DFT results

When the reaction Si-Si + H2O → Si-OH + H-Si of one molecule with one Si-Si bond in silicon-rich amorphous SiN:H network in which H makes up 13% of the atoms (Si52N56H16 cell) (cleaving one typical 2.5 Å bond, attacked Si center with 3 N and 1 Si ligands, leaving Si with 3 N and 1 Si, angles to the bond at the leaving atom 81°, 109° and 133°) is calculated with r2SCAN+rVV10 (remark: this method missed its lab check on reaction energies; the glass is a bond-switching model; the attacked bond doesn't fully break), the reaction energy (from the free gas and the empty glass, negative if favourable) is -0.46 eV.
We ran r2SCAN-D4//ωB97X-D3(BJ) on the gas-phase dissociation InBr3(C2H4) → InBr3 + C2H4 (remark: not checked against measurements) and found that its bond dissociation energy at 0 K is 0.52 eV.
When Lu-substituted wurtzite Al0.75Sc0.25N (8.33% cation-site substitution) (zero stress, single Al32Sc12Lu4N48 SQS, homogeneous polarization switching via the nonpolar h-BN-like phase) is calculated with HSE06 on r2SCAN+rVV10 geometries, the calculated band gap (at the transition state) is 2.90 eV.
We ran r2SCAN+rVV10 on an O atom (in OH; bonded to H, and to Ta of the surface; donating an H bond to O; one of 2 alike) of reacted H2O2 (split into 2 × OH (on Ta)) on bare cubic TaN(100), distorted (coverage 0.65 per nm²) (remark: the thin slab distorts; the surface is metastable, as it has a lower form; other products may be lower) and found that its bond length O-H is 0.97 Å, its bond length O-Ta (to the surface) is 1.91 Å, its hydrogen-bond length from H to its acceptor (donated to O) is 1.97 Å and its height above the adsorbate-free surface's top heavy atom is 1.5 Å.
When the bond-breaking step that turns adsorbed SiH3F into adsorbed SiH2F plus hydrogen adatom on Ni/Si-terminated NiSi(111) is calculated with harmonic transition-state theory on r2SCAN+rVV10//rev-vdW-DF2 (remark: the same calculation in rev-vdW-DF2 missed its lab check on barriers; no saddle was found on the path), the log10 of the forward rate constant in s⁻¹ (200 °C) is 11.4, the log10 of the forward rate constant in s⁻¹ (300 °C) is 11.7, the log10 of the forward rate constant in s⁻¹ (400 °C) is 11.8, the log10 of the backward rate constant in s⁻¹ (300 °C, per site at unit coverages) is 0.4 and the log10 of the reaction probability per collision from the gas (300 °C) is -0.7.
We ran HSE06 on r2SCAN geometries on an O atom (bonded to 4 In; 3.96 Å from the defect) at interstitial H (charge -1; as a hydroxyl; nearest metals In at 2.6 Å, In at 2.7 Å, In at 2.8 Å, In at 2.9 Å and In at 2.9 Å) in amorphous In2O3 (remark: such values missed their lab check; a learned potential made the glass; it may ionize in a larger cell; metals trap two of the electrons, and in HSE06 such forms are almost never as stable as charge +1; includes a lasting rearrangement of the glass; the sign means little, as η is near 1) and found that its quadrupole coupling C_Q of ¹⁷O is 1.60 MHz.
We ran transition-state theory on ωB97M-V//r2SCAN+rVV10 on H2O adsorbed on a full inhibitor layer of pivalic acid (bound by tBuCOOH + NH2* → C5H9O2* + NH3; 3.4 per nm²) on amorphous Si3N4 film surface with NH2 and NH site densities of 4.3 and 4.3 nm⁻², respectively (1.16 nm² surface unit cell, gas-phase pressure of 10 Pa) (remark: r2SCAN+rVV10 missed its lab check on layers' densities and losses; one patch of a glass that a learned potential made; the slab has a lower form) and found that its log10 of the equilibrium fractional coverage by the intact molecule, ignoring reactions (250 °C) is -8.5.
When the F-loss channel forming OH⁻ in DEA to gaseous HOF is calculated with ωB97M-V//ωB97X-D3(BJ) (remark: not checked against measurements), the thermochemical threshold energy at 0 K is 0.34 eV.
We ran CCSD(T)//ωB97X-D3(BJ) on the gas-phase ion-pair formation e⁻ + SbH2(SiMe3) → SbH2⁻ + SiMe3⁺ + e⁻ (remark: not checked against measurements) and found that its thermochemical threshold energy at 0 K is 7.50 eV.
When Ce-doped t-HfO2 (P42/nmc, 6.25% Ce on cation sites) (Hf30Ce2O64 SQS supercell, one configuration, matched to the polar phase's (001) plane at 0% biaxial strain, own lowest-energy orientation) is calculated with LDA (remark: not checked against measurements), the shortest edge of the pseudocubic cell is 5.006 Å, the middle edge of the pseudocubic cell is 5.021 Å and the longest edge of the pseudocubic cell is 5.200 Å.
When a C atom (bonded to 3 H and Si; one of 3 alike) of intact adsorbed SiMe3(OEt) on (-111)-oriented monoclinic HfO2 after surface hydroxylation (2.3 × 10¹⁴ terminal and 2.3 × 10¹⁴ bridging OH groups/cm²) (coverage 0.76 × 10¹⁴ cm⁻²) is calculated with r2SCAN ΔSCF on r2SCAN+rVV10 geometries (remark: its lab check passed, but had no case like this), the core-level C 1s binding energy (from the vacuum level of the adsorbate-free surface, calibrated to one measured line) is 289.24 eV.
When the (320) facet of RuAl (ruthenium aluminide) in #221 (unreconstructed vicinal with (110) terraces, minimum-energy edge termination in PBEsol with chemical potentials halfway between their limits, least coordinated site 8-coordinate Al, 0.5 extra Al per repeat compared with bulk and terraces) is calculated with GGA-PBEsol (remark: not checked against measurements), the work function is 4.55 eV.
When a Zn atom (bonded to 4 O; 2.58 Å from the defect) at interstitial H (charge -1; as a hydroxyl; nearest metals Zn at 2.4 Å, Zn at 2.4 Å, Zn at 2.6 Å, Zn at 2.8 Å and Zn at 2.9 Å) in non-crystalline In-Zn oxide of metal composition In:Zn = 1:5 is calculated with r²SCAN (remark: such values missed their lab check; a learned potential made the glass; it may ionize in a larger cell; metals trap two of the electrons, and in HSE06 such forms are almost never as stable as charge +1; includes a lasting rearrangement of the glass), the quadrupole coupling C_Q of ⁶⁷Zn is 24.9 MHz and the field-gradient asymmetry η is 0.62.
When CF2 on the 2×1 reconstructed Si(100) surface terminated by one F per dimer atom (coverage 0.85 per nm², reacted: its C on 2 Si, inserted into a surface bond, and in the surface 1 Si-Si bond opened) is calculated with rev-vdW-DF2//r2SCAN+rVV10 (remark: not checked against measurements; other products may be lower), the reactive adsorption energy from the gas (negative if exothermic) is -2.47 eV.
We ran r²SCAN on an O atom (bonded to 2 In and 2 Ga at 1.86 to 2.50 Å) in amorphous InGaZnO4 quenched at 270 K/ps (quenched structure 2, no defects) (remark: such values missed their lab check; a learned potential made the glass) and found that its quadrupole coupling C_Q of ¹⁷O is 3.63 MHz and its field-gradient asymmetry η is 0.88.
We ran r2SCAN-D4//ωB97X-D3(BJ) on the reactant complex of the gas-phase reaction MoH2Cp2 + SiH3OSiOSiH3 → MoH(SiH(OSiH3)2)Cp2 (singlet; second reactant: a molecular model of a twofold Si, which is a silylene; surface modeled: silica) (remark: not checked against measurements) and found that its enthalpy at 298 K relative to the separated reactants is -46.0 kJ/mol.
When an isolated pair of neutral Ni and Bi atoms (lowest electronic state found, classical scattering by the repulsive part of the potential, by centre-of-mass energy) is calculated with scalar-relativistic ωB97M-V (remark: not checked against measurements), the momentum-transfer cross section (at 100 eV) is 4.72 Å², the momentum-transfer cross section (at 300 eV) is 3.06 Å², the momentum-transfer cross section (at 1000 eV) is 1.72 Å² and the momentum-transfer cross section (at 3000 eV) is 0.953 Å².
We ran RPBE ΔSCF on r2SCAN+rVV10 geometries on a surface Cu atom (bonded to 9 Cu, and to Br of the adsorbate; level with the adsorbate-free surface's top heavy atom; one of 3 alike) beside reacted BrF3 (split into Br (on Cu) and 3 × F (on Cu)) on bare Cu(111) (coverage 1.14 per nm²) (remark: its lab check passed, but had no case like this; other products may be lower) and found that its core-level Cu 2p3/2 binding energy (from the Fermi level, calibrated to one measured line) is 932.64 eV and its core-level Cu 2p3/2 binding-energy shift (relative to the substrate's own line) is -0.17 eV.
We ran transition-state theory on RPBE//r2SCAN+rVV10 on the reaction O-H* + HfCl4 → O-HfCl3* + HCl (first ligand exchange) on amorphous SiO2 with 4.1 OH per nm² (1.45 nm² cell) (remark: r2SCAN+rVV10 missed its lab check on barriers; one patch of a glass that a learned potential made; the products lie above the transition state; the reference surface relaxed to a lower form) and found that its log10 of the rate of crossing the barrier in s⁻¹ (from the gas at 1 Torr, per free site, 300 °C) is -5.2 and its log10 of the rate of crossing the barrier in s⁻¹ (from the gas at 1 Torr, per free site, 400 °C) is -4.4.
When Rh_3/TiN(100) (clean surface) (without surface reaction) is calculated with GGA-PBEsol (remark: the same calculation in r2SCAN+rVV10 missed its lab check), the energy of the heaped or upright form less the flat-lying form is 0.85 eV.
When interstitial H in zinc-blende SiGe in F-43m (an ordered alloy, charge 0, spin 1/2, about C3v symmetry, nucleus: Si with 1 H at 1.58 Å and 4 Ge at 2.39 to 2.75 Å, 2.75 Å from the atom with the most spin) is calculated with r2SCAN on HSE06 geometries (remark: this charge is never the stable one; probably depends on the cell's size; sensitive to the k-mesh; rough, as it's sensitive to the k-mesh; the isotropic part lacks core polarization), the isotropic ²⁹Si hyperfine coupling a is -2.37 MHz and the axial ²⁹Si hyperfine coupling b (A∥ = a + 2b) is 1.11 MHz.
We ran rev-vdW-DF2 on the fragmentation of surface-bound Ru(cyclo[CCHCHCHCHCH])(chd) into Ru(chd) and cyclo[CCHCHCHCHCH] adsorbates on ruthenium (10-11) (chd: 1,3-cyclohexadiene) (remark: this method puts whole depositions too far uphill) and found that its reaction energy (each species adsorbed separately) is -0.20 eV.
We ran rev-vdW-DF2 on the surface reaction MoF6_ads → MoF5_ads + F_ads on Mo(110) with 10.7 × 10¹⁴ cm⁻² of preadsorbed H (simulation cell of 1.12 nm² in the surface plane) (remark: this method missed its lab check on clean surfaces' barriers; a bond is so stretched that an adsorbate may be little more than its pieces; an adsorbed state may be short-lived; a ligand has nearly left the adsorbed molecule; the barrier may be too low, as DFT didn't follow the whole path; no saddle was found on the path) and found that its energy of the proposed path's top above the adsorbed reactant is 0.01 eV.
When gaseous CaBr⁺ (singlet, cation of: calcium monobromide) is calculated with ωB97X-D3(BJ), the Hirshfeld charge on the Ca atom is 1.26 e and the Hirshfeld charge on the Br atom is -0.26 e.